According to WC, CuNi₂Co [P4/mmm] (remark: doubtful: it includes the strain energy of another functional's geometry) has an energy of formation of 0.0 eV per atom.
According to PBEsol, LiAgAl2S4 [I-4] has an energy of formation of -1.0 eV per atom.
According to LDA, Cd2MnI6 [P-31m] (remark: doubtful: it includes the strain energy of another functional's geometry) has an energy of formation of -0.7 eV per atom.
According to HSE06, In2NSb [Pmc21] (remark: doubtful: it includes the strain energy of another functional's geometry) has an energy of formation of 0.2 eV per atom.
According to optB88-vdW, Bi₂Sb₂S₃Te₃ [R3̄m] (remark: doubtful: it includes the strain energy of another functional's geometry) has an energy of formation of -0.3 eV per atom.
At the LDA level, Sr₂BaO₃ [Immm] shows an energy of formation of -2.9 eV per atom.
At the HSE06 level, Mg2Al2O5 [Ima2] (remark: doubtful: it includes the strain energy of another functional's geometry) shows an energy of formation of -2.9 eV per atom.
At the r2SCAN level, Al₂PBi [I4̄2d] shows an energy of formation of -0.3 eV per atom.
At the r2SCAN+rVV10 level, Cu₅Ru [Cmmm] shows an energy of formation of 0.2 eV per atom.
According to r2SCAN+D3(BJ)-ATM, RhRbS₂ [P3̄m1] has an energy of formation of -1.0 eV per atom.
According to PBEsol, Bi₄Zr₄Ag₃Zn [I4mm] has an energy of formation of -0.2 eV per atom.
At the r2SCAN level, WNb₃Ta₂ [Cm] shows an energy of formation of 0.0 eV per atom.
At the LDA level, V3Ta2NbC6 [P-3m1] (remark: doubtful: it includes the strain energy of another functional's geometry) shows an energy of formation of -0.5 eV per atom.
At the LDA level, WHf [Fd3̄m] shows an energy of formation of 0.1 eV per atom.
At the BEEF-vdW level, IrNiSn4 [R-3m] shows an energy of formation of -0.2 eV per atom.
According to PBEsol, InCuAuHf [F4̄3m] has an energy of formation of -0.3 eV per atom.
According to PBEsol, WNbVC₃ [I4mm] has an energy of formation of -0.3 eV per atom.
According to r2SCAN+SOC, VTa₂C₃ [P4/nmm] has an energy of formation of -0.6 eV per atom.
At the rVV10 level, Pb4At5I3 [Cm] shows an energy of formation of -0.8 eV per atom.
According to HSE06, SrRhZnAl2 [I4mm] has an energy of formation of -0.5 eV per atom.
At the r2SCAN+SOC level, IrRuSrAs₂ [I4̄m2] shows an energy of formation of -0.8 eV per atom.
According to LDA, Ta₂LuLaO₈ [C2] (remark: doubtful: it includes the strain energy of another functional's geometry) has an energy of formation of -3.6 eV per atom.
At the rVV10 level, GeSb₂S₂Te₂ [R3m] shows an energy of formation of -0.2 eV per atom.
According to optB86b-vdW, In₄Au₂Ni [R3̄m] (remark: doubtful: it includes the strain energy of another functional's geometry) has an energy of formation of -0.2 eV per atom.
According to HSE06, AgPtY [Cmcm] has an energy of formation of -0.9 eV per atom.
At the SCAN level, RuTi₂ [P3̄m1] shows an energy of formation of -0.6 eV per atom.
At the PBEsol level, Al₅InP₆ [R3] shows an energy of formation of -0.5 eV per atom.
According to r2SCAN, Zn₂GeSiBiSb₃ [P1] has an energy of formation of 0.0 eV per atom.
According to r2SCAN, ZrRuPdGa [F-43m] has an energy of formation of -0.6 eV per atom.
At the rSCAN level, Sc7In [Fm-3m] shows an energy of formation of -0.1 eV per atom.
At the LDA level, Pb₅GeSe₆ [C2/m] (remark: doubtful: it includes the strain energy of another functional's geometry) shows an energy of formation of -0.5 eV per atom.
At the optB88-vdW level, SnZn₂SiN₄ [Pm] (remark: doubtful: it includes the strain energy of another functional's geometry) shows an energy of formation of -0.5 eV per atom.